DFT results

Compound  Symmetry  Method  Result  measured
Sr2Pd4AlGe3  P-4m2  r2SCAN  resistivity times mean free path along worst axis 26.5 ×10⁻¹⁶ Ω m²  -
ZnAl2Se4  Pm, monoclinic  HSE06  theoretical band gap 2.15 eV  ZnAl2Se4 (phase not stated): band gap 3.68 eV (single crystal, 10 K, direct, A exciton series limit, E||c, excitonic reflection spectra)
Ba2SbAs2  P4/mbm  r2SCAN+rVV10  states at the Fermi level 0.56 per eV per atom  -
Mg4AgGa5  P4/mmm, tetragonal  r2SCAN  volume 18.0 Å³ per atom  -
In2Ta2NbS6  R32, rhombohedral  r2SCAN  formation energy -1.09 eV per atom  -
C12H24Ba2Cl2N4NiO18  P-1, triclinic  r2SCAN+U+rVV10  energy above hull 126 meV/atom; density 2.29 g/cm³  -
EuThSi2O7  C2, monoclinic  HSE06  theoretical least direct gap 2.42 eV; theoretical band gap with spin-orbit coupling 2.15 eV  -
MnCoAl5  P4/mmm  r2SCAN  mean Bader basin volume (Mn) 14.9 Å³; mean Bader basin volume (Co) 29.0 Å³; mean Bader basin volume (Al) 11.8 Å³  -
Y3PtCu3  Imm2, orthorhombic  r2SCAN  interband ε2 (3 eV) 10; interband ε2 (5 eV) 5.5  -
Bi2MnTiO6  Pm, monoclinic  r2SCAN+U  nearest neighbours (Ti–O) 1.77 Å; nearest neighbours (Mn–O) 1.99 Å; nearest neighbours (Bi–O) 2.13 Å  -
C14H15IO4S  P-1, triclinic  r2SCAN+rVV10  volume 10.2 Å³ per atom  -
Cu5Zn7In  Imm2, orthorhombic  r2SCAN  unscreened plasma energy of free electrons 5.24 eV; least unscreened plasma energy over polarisations 5.11 eV; lowest plasmon 12.54 eV; plasmonic quality −ε1/ε2 at 633 nm 1.3; sunlight absorbed by an opaque piece 20 %; daylight through a 10 nm film 15 %  -